Task: estimate the r²SCAN result for MgZn2O3 in Imm2, orthorhombic.
Answer: maximum longitudinal piezoelectric stress coefficient 0.94 C m⁻², longitudinal d_max 6.5 pC/N, maximum shear piezoelectric response d_shear 11.2 pC/N, hydrostatic charge coefficient dh (absolute value) 0.2 pC/N, max. longitudinal piezo voltage constant g 85.7 mV m/N and max. thickness-mode k² 5.3 %

Task: estimate the r²SCAN+U and HSE06 result for Y3WO7 in C2221.
Answer: maximum longitudinal piezoelectric stress coefficient 0.02 C m⁻², longitudinal d_max 0.1 pC/N, maximum shear piezoelectric response d_shear 0.8 pC/N, hydrostatic charge coefficient dh (absolute value) 0.0 pC/N, max. longitudinal piezo voltage constant g 0.2 mV m/N and max. thickness-mode k² 0.0 %

Task: estimate the r²SCAN result for Ga4GeS7 in Pc, monoclinic.
Answer: maximum longitudinal piezoelectric stress coefficient 0.27 C m⁻², longitudinal d_max 5.8 pC/N, maximum shear piezoelectric response d_shear 7.1 pC/N, hydrostatic charge coefficient dh (absolute value) 4.5 pC/N, max. longitudinal piezo voltage constant g 47.6 mV m/N and max. thickness-mode k² 1.0 %

Q: What does r²SCAN+rVV10 and r²SCAN give for Mo2TeSe3 in P-6m2, hexagonal?
A: The maximum longitudinal piezoelectric stress coefficient is 0.05 C m⁻², the longitudinal d_max is 0.4 pC/N, the maximum shear piezoelectric response d_shear is 0.7 pC/N, the hydrostatic charge coefficient dh (absolute value) is 0.0 pC/N, the max. longitudinal piezo voltage constant g is 2.2 mV m/N and the max. thickness-mode k² is 0.0 %.

Task: estimate the r²SCAN result for Pb3Mg3(TeO6)(PO4)2 in P321.
Answer: maximum longitudinal piezoelectric stress coefficient 0.61 C m⁻², longitudinal d_max 16.6 pC/N, hydrostatic charge coefficient dh (absolute value) 0.0 pC/N, max. longitudinal piezo voltage constant g 59.3 mV m/N, max. thickness-mode k² 1.4 % and largest thickness-shear coupling k² 11.1 %

Task: estimate the r²SCAN+U and HSE06 result for Cr4OF11 in P2, monoclinic.
Answer: maximum longitudinal piezoelectric stress coefficient 0.08 C m⁻², longitudinal d_max 0.5 pC/N, maximum shear piezoelectric response d_shear 1.0 pC/N, hydrostatic charge coefficient dh (absolute value) 0.6 pC/N, max. longitudinal piezo voltage constant g 10.2 mV m/N and max. thickness-mode k² 0.1 %

Task: estimate the r²SCAN result for ZnInPS in R3m.
Answer: maximum longitudinal piezoelectric stress coefficient 0.11 C m⁻², longitudinal d_max 0.8 pC/N, maximum shear piezoelectric response d_shear 1.7 pC/N, hydrostatic charge coefficient dh (absolute value) 1.2 pC/N, max. longitudinal piezo voltage constant g 8.1 mV m/N and max. thickness-mode k² 0.1 %

Q: What does r²SCAN and HSE06 give for SrCoOSe in P63mc, hexagonal?
A: The maximum longitudinal piezoelectric stress coefficient is 0.26 C m⁻², the longitudinal d_max is 2.7 pC/N, the maximum shear piezoelectric response d_shear is 5.7 pC/N, the hydrostatic charge coefficient dh (absolute value) is 2.7 pC/N, the max. longitudinal piezo voltage constant g is 33.7 mV m/N and the max. thickness-mode k² is 0.8 %.

Q: What does r²SCAN give for La2Mo3O12 in P-421m, tetragonal?
A: The maximum longitudinal piezoelectric stress coefficient is 0.10 C m⁻², the longitudinal d_max is 2.6 pC/N, the maximum shear piezoelectric response d_shear is 6.7 pC/N, the hydrostatic charge coefficient dh (absolute value) is 0.0 pC/N, the max. longitudinal piezo voltage constant g is 32.4 mV m/N and the max. thickness-mode k² is 0.1 %.

Q: What does r²SCAN give for SrGeTeO6 in P312, trigonal?
A: The maximum longitudinal piezoelectric stress coefficient is 0.07 C m⁻², the longitudinal d_max is 0.8 pC/N, the maximum shear piezoelectric response d_shear is 2.5 pC/N, the hydrostatic charge coefficient dh (absolute value) is 0.0 pC/N, the max. longitudinal piezo voltage constant g is 8.6 mV m/N and the max. thickness-mode k² is 0.0 %.

Q: What does r²SCAN+rVV10 and r²SCAN give for wurtzite MgTe in P63mc?
A: The maximum longitudinal piezoelectric stress coefficient is 0.26 C m⁻², the longitudinal d_max is 7.3 pC/N, the maximum shear piezoelectric response d_shear is 10.6 pC/N, the hydrostatic charge coefficient dh (absolute value) is 0.0 pC/N, the max. longitudinal piezo voltage constant g is 105 mV m/N and the max. thickness-mode k² is 1.6 %.

Q: What does r²SCAN+rVV10 and r²SCAN give for GeI2 in P63mc, hexagonal?
A: The maximum longitudinal piezoelectric stress coefficient is 0.15 C m⁻², the hydrostatic charge coefficient dh (absolute value) is 0.5 pC/N, the max. longitudinal piezo voltage constant g is 41.8 mV m/N, the max. thickness-mode k² is 0.3 %, the maximum e31,f of a clamped film is 0.22 C m⁻² and the largest energy harvesting figure of merit e31,f²/ε is 0.15 GPa.